Simulation summary

Task: estimate the r2SCAN+rVV10 result for Y2ZnSb (Amm2, no. 38).
Answer: average QTAIM charge of Y 1.52 e, average QTAIM charge of Zn -1.28 e and average QTAIM charge of Sb -1.77 e

Q: What does r²SCAN give for Cr3GaC (Cmcm, no. 63)?
A: The average QTAIM charge of Cr is 0.76 e, the average QTAIM charge of Ga is -0.63 e and the average QTAIM charge of C is -1.64 e.